First-principles data

Formula; Symmetry; System; Method; Remark; Result
SiH3 adsorbed on Si-terminated Mo3Si(110) precovered with 17.7 F per nm²; -; 1.35 nm² cell; rev-vdW-DF2; "this method missed its lab check on clean surfaces; the surface itself rearranges; the layer rearranges into a higher form than its reference, and a lower one may exist"; "reaction energy of formation from gaseous SiH4 and gaseous H2 1.43 eV; adsorption energy relative to that on the clean surface (positive = destabilized) 2.61 eV"
CO adsorbed on the clean TiC(100) surface; -; undissociated, 0.82 molecules/nm²; r2SCAN+rVV10; -; "surface preparation energy (distortion to the adsorption geometry) 0.63 eV; adsorbate preparation energy 0.14 eV; interaction energy of the strained adsorbate and surface in the distortion/interaction analysis -2.43 eV; nonlocal dispersion contribution to the adsorption energy -0.13 eV; change in vibrational zero-point energy (ZPE) due to adsorption 0.10 eV; highest harmonic vibrational frequency of the adsorbate 2076 cm⁻¹"
Ru; No. 194; interstitial C paired with interstitial N, supercell of 96 sites, pair distance 3.53 Å, 1 shared host neighbour, C with 6 and N with 6 neighbouring Ru; RPBE on rescaled r2SCAN geometries; not checked against measurements; binding energy (positive for attraction) -0.073 eV
reaction intermediate of MoOF4 + BCl3 → MoOClF3 + BCl2F (ligand exchange, gas phase); -; total spin 0, having both the existing and the new bonds; ωB97X-D3(BJ); -; "B–F separation for the bond created by the reaction 1.54 Å; B-F MBO (bond formed on reaction) 0.65"
zinc-blende AlAs; F-43m; Be on Al's site next to Te on As's site, charge 0, atom: Te with 1 Be at 2.54 Å and 3 Al at 2.67 Å, part of the defect; PBEsol ΔSCF on r2SCAN geometries; "such values missed their lab check, which had only other elements; one k-point can split like atoms by about 0.3 eV"; Te 3d core-level binding energy shift relative to substitutional Te on the As site in charge state +1 -0.45 eV
clean, 2×1-reconstructed (001) face of silicon; -; "band of the symmetric Si-Cl stretch of Cl bonded to Si (mixed with the motion of the slab's own bonds; Si-Si stretch of Si bonded to three Cl and Si; the lower in wavenumber of 2 such; one mode per cell) at the reacting site after the step SiHCl3(g) → SiCl3* + H* (at the two atoms of one dimer (bare Si and bare Si)), lateral cell size 2.4 nm²"; DFT-PBEsol; the product may have lower forms; mean bond length ⟨r⟩ of the stretching bonds 2.056 Å
β-Ga2O3; C2/m; K on Ga's site, on the 4i site with 6 O neighbours at a mean 2.00 Å; DFT-HSE06; -; distance of the K atom from the lattice site, charge 0 0.35 Å
amorphous In-Zn-O with In:Zn = 2:1; -; "In atom (bonded to 5 O; 3.43 Å from the defect) at an O vacancy holding one H (charge -1; as H on metal; the missing O was bonded to 2 In and 1 Zn; nearest metals In at 1.4 Å, In at 2.0 Å, Zn at 3.1 Å, Zn at 3.2 Å and In at 3.7 Å)"; LAK on r2SCAN geometries; "such values missed their lab check, which had only other elements; a learned potential made the glass; metals trap two of the electrons, and in HSE06 such forms are almost never as stable as charge +1; includes a lasting rearrangement of the glass; the sign means little, as η is near 1"; ¹¹⁵In nuclear quadrupole coupling constant (C_Q) -208 MHz
4H-SiC; P63mc; Cl on C's site next to Mg on Si's site, 4H polytype, charge 0, spin 1/2, on the hexagonal site of C and the quasi-cubic site of Si, about C1 symmetry, nucleus: C with 4 Si at 1.83 to 1.90 Å, 1.83 Å from the atom with the most spin, the lower in isotropic coupling's size of 2 such; PBEsol on HSE06 geometries; -; "isotropic ¹³C hyperfine coupling constant 22.4 MHz; b(¹³C) (where A∥ = a + 2b) 1.85 MHz; Voronoi spin population of the atom 0.028 electrons"
aqueous acid attack by H3O⁺ on cluster-modeled SiO2 (Si(OSiH3)(OH)2-OSiH3) with hydrolytic Si-O bond rupture; -; 6 extra explicit H2O, [etchant] = 1 M, associative pathway; LC-ωPBE-D3(BJ)/SMD//B3LYP-D4; "this method missed its lab check; the change with temperature is unreliable; probably too high, as the hydronium must stay beside the bond"; "decadic logarithm of the Eyring–Polanyi rate per bond in s⁻¹ at 80 °C with etchant at 1 mol dm⁻³ -0.7; decadic logarithm of the Eyring–Polanyi rate per bond in s⁻¹ at 160 °C with etchant at 1 mol dm⁻³ -0.3"
InAlP2; No. 115; Au in an interstitial position, chemical potentials referenced to the elemental phases; DFT-HSE06; "a lower state may be missing; not checked against measurements"; "ΔHf (EF = E_VBM + Eg/2) 2.19 eV; thermodynamically stable charge state at EF = E_VBM + Eg/2 1 e; energy of formation for net charge +1 with the electron chemical potential at the VBM 1.06 eV; energy of formation for net charge 0 with the electron chemical potential at the VBM 2.71 eV; energy of formation for net charge -1 with the electron chemical potential at the VBM 4.42 eV"
amorphous GeS2 network; -; reaction Ge-S + H2 → Ge-H + H-S of one molecule with one Ge-S bond, mean value for 3 representative bonds; rev-vdW-DF2 on r2SCAN+rVV10 geometries; "barely checked against measurements; a learned potential made the glass; probably about 0.2 eV too low, to judge by coupled cluster on molecules"; "barrier height ΔE‡ relative to the infinitely separated molecule and glass 1.93 eV; energy barrier relative to the most stable pre-reaction complex at the bond 1.89 eV"
*Ni(C2H5)Cl → *NiCl + *C2H5 on the Al-terminated (100) facet of NiAl; -; -; rev-vdW-DF2; this method missed its lab check; forward barrier Ea,fwd, referenced to the adsorbed reactant 0.51 eV
gas-phase silylation Ni(tmeda)Cl2 + SiH2Cl2 → Ni(SiHCl2)(tmeda)Cl + HCl; -; tmeda: tetramethylethylenediamine; PW6B95-D3(BJ)//ωB97X-D3(BJ); "not checked against measurements; spin-contaminated"; H(TS) − H(separated reactants) at 298 K on the singlet (S = 0) surface 117.7 kJ/mol
reaction AlH2(acac)* → AlH(acac)* + H* on Al/Cu-terminated θ-CuAl2(101); -; acac: acetylacetonate; RPBE//rev-vdW-DF2; the surface itself rearranges; "forward barrier Ea,fwd, referenced to the adsorbed reactant 0.09 eV; transition-state level on the energy profile, with the gas-phase reactant as zero 0.18 eV"
Ge at the Σ11 (332)[1-10] symmetric tilt grain boundary in bcc Mo; -; one solute per 0.93 nm² of boundary area; DFT-r2SCAN; only its sign was checked against measurements; "Rice-Wang change in cleavage work per impurity atom (negative when embrittling), impurity at its minimum-energy site on either cleaved surface -1.26 eV; solute-induced change in work of separation, with the solute at its most stable site on either fracture surface -0.22 J/m2"
amorphous In-Ga-O with In:Ga = 1:5; -; Ga atom (bonded to 6 O at 1.86 to 2.15 Å), quenched sample no. 7, free of defects; HSE06 on r2SCAN geometries; "such values missed their lab check; a learned potential made the glass"; nuclear quadrupole coupling constant C_Q of ⁷¹Ga -26.3 MHz
gas-phase protolysis Nb((CH3)3CN)(N(CH3)2)3 + N2H4 → Nb((CH3)3CN)(N(CH3)2)2(NH2NH) + HN(CH3)2; -; -; r2SCAN-D4//ωB97X-D3(BJ); the same calculation in ωB97M-V missed its lab check on activation energies; H(TS) − H(separated reactants) at 298 K on the singlet (S = 0) surface 0.0 kJ/mol
reaction of adsorbed cyclo[CCCH2CH2CCCHCH] with adsorbed O to adsorbed cyclo[CCCH2CHCCCHCH] and OH on Ir(100); -; -; rev-vdW-DF2; not checked against measurements; ΔE of reaction with adsorbates at infinite separation -0.10 eV
ZrN (100) surface, bare before adsorption, with 2.4 × 10¹⁴ Br atoms/cm² adsorbed; -; reaction Br(g) → Br(surface), lateral cell area of 0.84 nm²; RPBE//r2SCAN+rVV10; not checked against measurements; mean reaction energy between zero coverage and this coverage -3.58 eV
H3PO4 + Se(GeH3)(GeH2OH) reaction yielding P(O)(OH)2(OGeH2OH) + SeH(GeH3) in water; -; 1 molar in pure water, molecules treated as undissociated, explicit solvent omitted; PBE0-D3(BJ)/SMD//B3LYP-D4; checked against only a few measurements; ΔG_rxn at 25 °C 17.9 kJ/mol
anatase TiO2; I41/amd; Fe on Ti's site, net spin 4 μB at charge +2 and 3 μB at charge +1; r2SCAN + one-dimensional multiphonon theory with HSE06 coupling; "the same atoms are lower as another defect; the spin is unsure; other routes probably dominate; such values missed their lab check badly, and real capture can be far faster"; direct NMP electron capture cross section, 300 K, charge state +2 1.6e-20 cm²
Pbcn-phase HfO2 with Sc and P substituting 3.12% and 3.12% of the cations, respectively; -; 0 GPa, Hf30ScPO64 quasirandom supercell, single configuration; DFT-r2SCAN; not checked against measurements; "pseudocubic short-axis length 4.896 Å; intermediate axis length of the pseudocubic unit cell 5.184 Å; longest pseudocubic lattice parameter 5.749 Å"
the aqueous cleavage of the Si-Si bond of SiH(SiH3)2-SiH3 (a cluster model of silicon) by OH⁻; -; 6 further explicit waters, etchant at 1 mol/L, associative path; ωB97M-V/C-PCM//B3LYP-D4; this method missed its lab check; "activation free energy at 25 °C (largest rise from the reactants or any earlier minimum) 63.0 kJ/mol; decadic logarithm of the Eyring–Polanyi rate per bond in s⁻¹ at 25 °C with etchant at 1 mol dm⁻³ 1.8"
NbC; No. 225; vacancy-mediated Pt diffusion, substituting for C, as a complex with a vacant C site; RPBE on r2SCAN geometries; "the same calculation in r2SCAN missed its lab check; the ideal crystal is unstable in this method"; diffusion activation energy at constant vacancy concentration 2.85 eV
β-Si3N4(0001) with 6.0 NH2/nm² and 6.0 NH/nm²; -; band of the Si-Cl stretch of Cl bonded to Si (one mode per cell) at the reacting site after the step N-H* + SiMe3Cl → N-SiMe2Cl* + CH4, lateral cell size 1.5 nm²; r2SCAN+rVV10; the product may have lower forms; "mean bond length ⟨r⟩ of the stretching bonds 2.104 Å; Cartesian spring constant between the bonded atoms along the internuclear axis 10.1 eV/Å²"
wurtzite GaN; P63mc; interstitial Pt, charge +1, spin 1/2, about C1 symmetry, nucleus: Ga with 4 N at 1.90 to 1.95 Å, 3.63 Å from the atom with the most spin; DD-PBE0 on HSE06 geometries; -; "nuclear quadrupole coupling constant (NQCC) of gallium-69 -8.18 MHz; Voronoi spin population of the atom 0.003 electrons"
HfZrO4; No. 4; K on the Zr site, ordered alloy, elemental reference states for all atomic chemical potentials; DFT-HSE06; "a hybrid suits this metal reservoir poorly; not checked against measurements"; "ΔHf (EF = E_VBM + Eg/2) 8.48 eV; thermodynamically stable charge state at EF = E_VBM + Eg/2 -3 e; energy of formation for net charge +3 with the electron chemical potential at the VBM 10.22 eV; energy of formation for net charge +1 with the electron chemical potential at the VBM 11.69 eV; energy of formation for net charge -1 with the electron chemical potential at the VBM 14.11 eV; energy of formation for net charge -2 with the electron chemical potential at the VBM 15.57 eV"
gas-phase protolysis Mo(CH2CHCH2)Cp(CO)2 + (CH3)2NNH2 → Mo(CH3N(CH3)NH)Cp(CO)2 + CH3CHCH2; -; -; transition-state theory with Eckart tunneling on ωB97M-V//ωB97X-D3(BJ); this method missed its lab check on rates; "log10 k_HPL at 100 °C (k in cm³/molecule/s) -32.0; log10 k_HPL at 200 °C (k in cm³/molecule/s) -28.6; log10 k_HPL at 300 °C (k in cm³/molecule/s) -26.3; log10 k_HPL at 400 °C (k in cm³/molecule/s) -24.7"
solution-phase oxidation by HO2⁻ of the Si–Si linkage in SiF3–SiH2SiH3 (a cluster mimicking silicon, with water as solvent); -; 3 additional explicit water molecules, 1 M etchant, stepwise oxidation; ωB97M-V/SMD//B3LYP-D4; "this method missed its lab check; another path, with a much lower barrier, may be taken instead"; "gas-phase electronic contribution to the activation free energy at 25 °C 138.5 kJ/mol; implicit solvation term in ΔG‡ (25 °C) -66.0 kJ/mol; contribution of the zero-point energy change to the free energy of activation at 25 °C -14.3 kJ/mol; ΔH_therm contribution to ΔG‡(25 °C) -5.1 kJ/mol; entropic contribution (−TΔS‡) to the Gibbs free energy of activation at 25 °C 11.5 kJ/mol"
hydroxylated α-Al2O3(1-102), with 4.1 terminal OH and 4.1 bridging OH per nm², after replacing 5.8 OH per nm² by Br; -; lateral cell area of 1.22 nm²; r2SCAN+rVV10; "a rebuilt layer, which a real surface needn't reach; the starting surface has a lower form"; number of broken back bonds per cell 1
Ga3AlP4; No. 215; Zr on the Ga site, chemically ordered alloy; DFT-HSE06; "a charge may not be stable; this method missed its lab check"; lowest value of q among the stable charge states -1 e